Task: estimate the r2SCAN result for an In atom (bonded to 6 O; 3.85 Å from the defect) at an O vacancy (charge 0; the missing O was bonded to 2 Ga and 1 Zn; nearest metals Ga at 1.6 Å, Ga at 1.6 Å, Zn at 2.0 Å, Zn at 3.8 Å and In at 3.8 Å) in amorphous InGaZnO4 (remark: such values missed their lab check, which had only other elements; a learned potential made the glass).
Answer: ¹¹⁵In quadrupole coupling C_Q (eQV_zz/h) -231 MHz and η (EFG) 0.73